- beta-Si3N4 (P63/m), C on Si's site next to Mg on Si's site: HSE06 hybrid DFT (remark: some electrons of C_Si–Mg_Si(-4) may be the host's own; C_Si–Mg_Si(-4) may not be converged) (2−/4−) CTL above the VBM 4.99 eV, (2−/4−) CTL below the CBM 0.78 eV
- Ca3Ga2Si3O12 (Ia-3d), (110) surface, ending in half a plane of O over 2 O, from the bulk band edges: HSE06 hybrid DFT EA 1.76 eV